Calculated properties

When the As1 In4 Sb3 (010) surface [C2/m] (8.3 Å film) is calculated with r²SCAN, the surface energy is 0.4 J/m².